Calculated properties

compound & space group & system & method & remark & result \\
\hline
electron-impact appearance of THF⁺ from gaseous SbCl3(thf), with neutral SbCl3 and 2 e⁻ as co-products & - & thf: tetrahydrofuran & CCSD(T)//ωB97X-D3(BJ) & not checked against measurements & 0 K thermochemical limit for the reaction 9.86 eV \\
Ir (iridium) & Fm-3m & decohesion at a (111) layer of gallium atoms substituting for iridium, Ga coverage 3.91 atoms nm⁻² or 1 per 4 primitive 1×1 cells, no net cell charge, cleavage through a 2.22 Å interlayer gap & PBEsol on rescaled r²SCAN geometries & not checked against measurements & relaxed cleavage energy (sum over both faces) 4.93 J/m^2 \\